{"compound": "ZnGaSiN3", "space_group": "Cc", "method": "SCAN+rVV10", "onset of strong absorption (10 per μm) [eV]": 4.853, "reflectance at 589 nm [%]": 15.26, "refractive index at 589 nm": 2.282, "extinction coefficient at 589 nm": 0.000, "refractive index at 193 nm": 2.742, "extinction coefficient at 193 nm": 0.982}
{"compound": "AgSnTlS3", "space_group": "Cmcm", "system": "(001) in-plane biaxial strain of +0.8%", "method": "DFT-r2SCAN", "onset of strong absorption (10 per μm) [eV]": 1.808, "reflectance at 589 nm [%]": 35.62, "refractive index at 589 nm": 3.865, "refractive index at 193 nm": 1.442, "extinction coefficient at 193 nm": 1.657}
{"compound": "HfPtS3Te", "space_group": "P3m1", "system": "uniaxial strain ε = +1.5% along [0001]", "method": "r2SCAN+rVV10", "onset of strong absorption (10 per μm) [eV]": 1.458, "reflectance at 589 nm [%]": 37.09, "refractive index at 589 nm": 3.497, "extinction coefficient at 589 nm": 1.418, "refractive index at 193 nm": 2.314, "extinction coefficient at 193 nm": 2.010}
{"compound": "Ga4N3P", "space_group": "Cm", "method": "TASK", "onset of strong absorption (10 per μm) [eV]": 3.740, "reflectance at 589 nm [%]": 19.37, "refractive index at 589 nm": 2.567, "extinction coefficient at 589 nm": 0.109, "refractive index at 193 nm": 2.729, "extinction coefficient at 193 nm": 1.407}
{"compound": "double perovskite calcium magnesium tungstate", "method": "DFT-HSE06", "onset of strong absorption (10 per μm) [eV]": 5.059, "reflectance at 589 nm [%]": 12.46, "refractive index at 589 nm": 2.091, "extinction coefficient at 589 nm": 0.000, "refractive index at 193 nm": 1.754, "extinction coefficient at 193 nm": 1.403}
{"compound": "Mg6Cd2Zn4Te3S9", "space_group": "Pm", "method": "DFT-HSE06", "onset of strong absorption (10 per μm) [eV]": 3.848, "reflectance at 589 nm [%]": 17.89, "refractive index at 589 nm": 2.465, "extinction coefficient at 589 nm": 0.043, "refractive index at 193 nm": 2.753, "extinction coefficient at 193 nm": 1.798}
{"compound": "SbTeBr", "space_group": "P3m1", "method": "DFT-r2SCAN", "onset of strong absorption (10 per μm) [eV]": 1.846, "reflectance at 589 nm [%]": 40.45, "refractive index at 589 nm": 4.329, "extinction coefficient at 589 nm": 0.822, "refractive index at 193 nm": 0.761, "extinction coefficient at 193 nm": 1.695}
{"compound": "Rb2KCu3P2", "space_group": "R-3m", "method": "DFT-r2SCAN", "onset of strong absorption (10 per μm) [eV]": 2.062, "reflectance at 589 nm [%]": 34.79, "refractive index at 589 nm": 3.751, "extinction coefficient at 589 nm": 0.659, "refractive index at 193 nm": 1.413, "extinction coefficient at 193 nm": 1.487}
{"compound": "Cs3SF", "space_group": "Pm-3m", "system": "with the lattice vectors of Rb3SF", "method": "GW (G0W0 from r2SCAN)", "remark": "doubtful: the result may have an error that comes from the set-up or the analysis", "onset of strong absorption (10 per μm) [eV]": 4.775, "reflectance at 589 nm [%]": 9.633, "refractive index at 589 nm": 1.900, "refractive index at 193 nm": 2.104, "extinction coefficient at 193 nm": 1.106}
{"compound": "Cd2Pb2SeTe3", "space_group": "Amm2", "method": "DFT-PBEsol", "onset of strong absorption (10 per μm) [eV]": 1.655, "reflectance at 589 nm [%]": 37.68, "refractive index at 589 nm": 3.635, "extinction coefficient at 589 nm": 1.360, "refractive index at 193 nm": 1.162, "extinction coefficient at 193 nm": 1.778}
{"compound": "Cd2PbSe2Te", "space_group": "P3m1", "method": "HSEsol", "onset of strong absorption (10 per μm) [eV]": 2.132, "reflectance at 589 nm [%]": 29.41, "refractive index at 589 nm": 3.311, "extinction coefficient at 589 nm": 0.421, "refractive index at 193 nm": 1.518, "extinction coefficient at 193 nm": 1.526}
{"compound": "Li5AgO4", "space_group": "C2/m", "method": "DFT-r2SCAN", "onset of strong absorption (10 per μm) [eV]": 2.323, "reflectance at 589 nm [%]": 21.86, "refractive index at 589 nm": 2.753, "extinction coefficient at 589 nm": 0.078, "refractive index at 193 nm": 1.476, "extinction coefficient at 193 nm": 0.803}
{"compound": "AgHgS", "space_group": "Ima2", "method": "rev-vdW-DF2", "onset of strong absorption (10 per μm) [eV]": 1.644, "reflectance at 589 nm [%]": 39.08, "refractive index at 589 nm": 3.715, "extinction coefficient at 589 nm": 1.471, "refractive index at 193 nm": 1.310, "extinction coefficient at 193 nm": 1.673}
{"compound": "SiSn", "space_group": "F-43m", "method": "B3LYP", "remark": "doubtful: the result may have an error that comes from the set-up or the analysis", "onset of strong absorption (10 per μm) [eV]": 2.249, "reflectance at 589 nm [%]": 41.09, "refractive index at 589 nm": 4.557, "extinction coefficient at 589 nm": 0.248, "refractive index at 193 nm": 0.897, "extinction coefficient at 193 nm": 2.719}
{"compound": "Be8CoIrAl2", "space_group": "P-4m2", "system": "at 6 GPa", "method": "DFT-r2SCAN", "onset of strong absorption (10 per μm) [eV]": 1.112, "reflectance at 589 nm [%]": 46.94, "refractive index at 589 nm": 4.711, "extinction coefficient at 589 nm": 1.703, "refractive index at 193 nm": 2.107, "extinction coefficient at 193 nm": 2.593}
{"compound": "Bi3SbSe2Te4", "space_group": "Pm", "method": "Hartree-Fock", "onset of strong absorption (10 per μm) [eV]": 5.418, "reflectance at 589 nm [%]": 26.70, "refractive index at 589 nm": 3.138, "refractive index at 193 nm": 5.840, "extinction coefficient at 193 nm": 2.669}
{"compound": "hexagonal SrNiO3", "space_group": "P63/mmc", "system": "at 6 GPa", "method": "DFT-HSE06", "onset of strong absorption (10 per μm) [eV]": 3.490, "reflectance at 589 nm [%]": 18.86, "refractive index at 589 nm": 2.535, "extinction coefficient at 589 nm": 0.000, "refractive index at 193 nm": 1.236, "extinction coefficient at 193 nm": 1.234}
{"compound": "4H-zinc monosulfide", "system": "+1% biaxial strain parallel to (11-20), zero out-of-plane strain", "method": "DFT-HSE06", "onset of strong absorption (10 per μm) [eV]": 4.653, "reflectance at 589 nm [%]": 15.48, "refractive index at 589 nm": 2.298, "extinction coefficient at 589 nm": 0.000, "refractive index at 193 nm": 2.922, "extinction coefficient at 193 nm": 1.206, "measured": "unstrained ZnS (phase not stated): refractive index 2.37 (bulk value)"}
{"compound": "lanthanum(III) fluoride", "space_group": "P63/mmc", "system": "uniaxial strain ε = +1% along [0001]", "method": "DFT-PBEsol", "onset of strong absorption (10 per μm) [eV]": 6.600, "reflectance at 589 nm [%]": 7.502, "refractive index at 589 nm": 1.754, "extinction coefficient at 589 nm": 0.000, "refractive index at 193 nm": 2.213, "extinction coefficient at 193 nm": 0.021, "measured": "unstrained LaF3 (P-3c1): refractive index 1.602 (at 546 nm)"}
{"compound": "Mg2Cd2ZnSe5", "space_group": "Imm2", "method": "DFT-HSE06", "onset of strong absorption (10 per μm) [eV]": 3.660, "reflectance at 589 nm [%]": 17.49, "refractive index at 589 nm": 2.437, "extinction coefficient at 589 nm": 0.000, "refractive index at 193 nm": 2.420, "extinction coefficient at 193 nm": 1.768}
{"compound": "HfO3", "space_group": "Cmcm", "system": "(010) in-plane biaxial strain of +0.5%", "method": "r2SCAN+D3(BJ)", "onset of strong absorption (10 per μm) [eV]": 6.359, "reflectance at 589 nm [%]": 11.35, "refractive index at 589 nm": 2.016, "extinction coefficient at 589 nm": 0.000, "refractive index at 193 nm": 2.675, "extinction coefficient at 193 nm": 0.182}
{"compound": "W3MoO12", "space_group": "I4mm", "system": "+1.2% uniaxial strain along [100]", "method": "TASK", "onset of strong absorption (10 per μm) [eV]": 2.402, "reflectance at 589 nm [%]": 24.04, "refractive index at 589 nm": 2.910, "refractive index at 193 nm": 1.319, "extinction coefficient at 193 nm": 1.158}
{"compound": "SrBi2O6", "space_group": "P-31m", "system": "uniaxial strain ε = +3% along [11-20]", "method": "mBJ", "onset of strong absorption (10 per μm) [eV]": 3.146, "reflectance at 589 nm [%]": 12.15, "refractive index at 589 nm": 2.070, "extinction coefficient at 589 nm": 0.000, "refractive index at 193 nm": 1.963, "extinction coefficient at 193 nm": 0.792}
{"compound": "B3N2P", "space_group": "Fmm2", "system": "at 1 GPa", "method": "HSE06+D3(BJ)", "onset of strong absorption (10 per μm) [eV]": 3.247, "reflectance at 589 nm [%]": 20.12, "refractive index at 589 nm": 2.627, "extinction coefficient at 589 nm": 0.001, "refractive index at 193 nm": 1.946, "extinction coefficient at 193 nm": 0.907}
{"compound": "Ag2AlGaSe4", "space_group": "I-4", "method": "DFT-r2SCAN", "onset of strong absorption (10 per μm) [eV]": 2.588, "reflectance at 589 nm [%]": 24.42, "refractive index at 589 nm": 2.942, "extinction coefficient at 589 nm": 0.181, "refractive index at 193 nm": 2.243, "extinction coefficient at 193 nm": 1.824}
{"compound": "Te2O2SeS", "space_group": "Pm", "system": "-2% biaxial strain in the (001) plane", "method": "rev-vdW-DF2", "remark": "doubtful: it relaxed to a cell whose proportions differ from the given one's by over 8%", "onset of strong absorption (10 per μm) [eV]": 1.902, "reflectance at 589 nm [%]": 46.80, "refractive index at 589 nm": 5.091, "extinction coefficient at 589 nm": 1.086, "refractive index at 193 nm": 1.054, "extinction coefficient at 193 nm": 1.542}
{"compound": "Ga2Al3B3N8", "space_group": "P-6m2", "method": "rev-vdW-DF2", "onset of strong absorption (10 per μm) [eV]": 3.013, "reflectance at 589 nm [%]": 17.66, "refractive index at 589 nm": 2.447, "extinction coefficient at 589 nm": 0.065, "refractive index at 193 nm": 1.533, "extinction coefficient at 193 nm": 1.152}
{"compound": "alpha-divanadium pentoxide", "space_group": "Pmmn", "method": "r2SCAN+D3(BJ)", "remark": "doubtful: it relaxed to a cell whose proportions differ from the given one's by over 8%", "onset of strong absorption (10 per μm) [eV]": 2.647, "reflectance at 589 nm [%]": 22.37, "refractive index at 589 nm": 2.795, "extinction coefficient at 589 nm": 0.000, "refractive index at 193 nm": 2.090, "extinction coefficient at 193 nm": 1.498, "measured": "refractive index 2.42"}
{"compound": "ditantalum pentoxide", "space_group": "C2/m", "method": "DFT-PBEsol", "onset of strong absorption (10 per μm) [eV]": 3.754, "reflectance at 589 nm [%]": 12.97, "refractive index at 589 nm": 2.126, "extinction coefficient at 589 nm": 0.000, "refractive index at 193 nm": 1.924, "extinction coefficient at 193 nm": 1.260, "measured": "Ta2O5 (phase not stated): refractive index 2.28 (at 400 nm)"}
{"compound": "AgRhGeS4", "space_group": "Imma", "method": "DFT-PBEsol", "onset of strong absorption (10 per μm) [eV]": 1.484, "reflectance at 589 nm [%]": 41.53, "refractive index at 589 nm": 4.210, "extinction coefficient at 589 nm": 1.288, "refractive index at 193 nm": 1.931, "extinction coefficient at 193 nm": 1.929}
{"compound": "K2HfBr5I", "space_group": "I4mm", "system": "with the lattice vectors of Tl2HfBr5I", "method": "M11", "onset of strong absorption (10 per μm) [eV]": 8.864, "reflectance at 589 nm [%]": 5.998, "refractive index at 589 nm": 1.649, "extinction coefficient at 589 nm": 0.000, "refractive index at 193 nm": 1.795, "extinction coefficient at 193 nm": 0.000}
{"compound": "K3Ca2F7", "space_group": "I4/mmm", "method": "evGW@r2SCAN", "onset of strong absorption (10 per μm) [eV]": 11.94, "reflectance at 589 nm [%]": 1.981, "refractive index at 589 nm": 1.328, "extinction coefficient at 589 nm": 0.000, "refractive index at 193 nm": 1.361, "extinction coefficient at 193 nm": 0.000}